DFT results

DFT-r2SCAN predicts that an O atom (bonded to 1 In, 1 Ga and 1 Zn; 2.79 Å from the defect) at an O vacancy holding two H (charge +2; as one H on metal and a hydroxyl; the missing O was bonded to 1 In, 1 Ga and 2 Zn; nearest metals Ga at 1.9 Å, Zn at 2.1 Å, Zn at 2.5 Å, In at 2.6 Å and Ga at 3.5 Å) in amorphous InGaZnO4 quenched at 3 K/ps (remark: not checked against measurements; a learned potential made the glass; includes a lasting rearrangement of the glass; without the cell's charged background, about 0.2 eV higher per unit of positive charge; with the core hole its sign may differ) has an initial-state O 1s binding-energy shift (relative to its element's mean in the defect-free film) of -0.30 eV and an initial-state O 1s binding-energy shift (relative to the same atom without the defect) of -0.01 eV.